With ωB97M(2)//PBE0-D3(BJ), we obtain for the gas-phase reaction Hf(NMe2)3(NEt2) → Hf(NMe2)2(NEt2) + NMe2 (remark: not checked against measurements) a BDE at 298 K of 399.5 kJ/mol.
Calculations on the reaction N-H* + MoCl5 → N-MoCl4* + HCl at a full inhibitor layer of trichloro(propyl)silane (bound by Si(nPr)Cl3 + H* → SiC3H7Cl2* + HCl; 2.6 per nm²) on amorphous Si3N4, surface groups: 4.3 NH2/nm² + 4.3 NH/nm² (cell footprint 1.16 nm²) with optB88-vdW//r2SCAN+rVV10 (remark: not checked against measurements; its edge-sharing tetrahedra may be unusually reactive; one patch of a glass that a learned potential made; the slab has a lower form) yield a reaction energy to the adsorbed products, relative to the separated reactants of 1.04 eV and a reaction energy from the separated reactants to the separated products of 0.63 eV.
With HSE06, we obtain for an O vacancy with added 2 H near the interface of amorphous HfO2 on amorphous InGaZn4O7 (0.2 Å into the amorphous HfO2 from interface 1) (remark: one site in one model; shallow levels aren't counted; the passivant doesn't stay bonded at the defect; the defect moves or rebonds away from this site) an equilibrium charge state over the entire bandgap of amorphous InGaZn4O7 of 4 e.
With rev-vdW-DF2//r2SCAN+rVV10, we obtain for the reaction N(surface) + 3/2 Br2(g) → 3 Br(surface) + 1/2 N2(g) on initially bare AlN(10-10), after replacing 1.1 N per nm² by 3 Br each (0.93 nm² cell) (remark: not checked against measurements) an average reaction energy from zero to this coverage of -5.22 eV.